Q: What does DFT-r2SCAN give for the (116) surface of TbBe2Si2 (I4/mmm)?
A: The surface formation energy is 1.0 J m⁻².

Q: What does DFT-r2SCAN give for the (001) surface of AcPdGe2 (Immm)?
A: The surface formation energy is 1.0 J m⁻².